Simulation summary

crystal  space group  system  method  volume [Å^3/atom]
GaAl3As3Sb  Cm  -0.5% (100) biaxial strain  HSE06  24